First-principles data

With DFT-r2SCAN, we obtain for Rb2NaInF6 (I4/m) (+3.6% biaxial strain in the (110) plane, other dimensions held) (remark: doubtful) a minimum optical phonon frequency ω_min at the Γ point (imaginary modes negative) of 25.42 cm-1, an average high-frequency dielectric constant of 2.037 and a directionally averaged long-wavelength refractive index of 1.427.